| Formula | Space group | System | Functional | ΔE_f [eV] |
|---|---|---|---|---|
| 211 MAX phase Zr2AlC | - | neutral V_C, 32-atom simulation cell, with respect to the elemental phases | DFT-PBEsol | 2.96 |
| Ti2NbN3 | P-1 | neutral V_N (site 3 of 4), 24-atom simulation cell, with respect to the elemental phases | DFT (LDA) | 2.85 |